## WTiMoS6 (No. 156)
GFN1-xTB (tight binding) results
DOS within ~0.4 eV of EF: 0.282 states/eV per atom